Computed values

AgAs2 (#14), (001)-oriented surface, 3.9 Å film by r²SCAN -> ⟨dNN⟩ 2.433 Å, slab thickness d between the centres of the outermost atoms 2.192 Å, shortest interatomic distance 2.363 Å
CoTi3Si2 (#58), (001)-oriented surface, 11.2 Å film by r²SCAN -> ⟨dNN⟩ 2.413 Å, slab thickness d between the centres of the outermost atoms 9.509 Å, shortest interatomic distance 2.232 Å